Computed values

Mn + W system (two neutral atoms in free space), for the lowest-energy unrestricted determinant found | scalar-relativistic ωB97M-V (remark: unlike r2SCAN's) | number of excess majority-spin electrons at a distance of 0.7 Å 1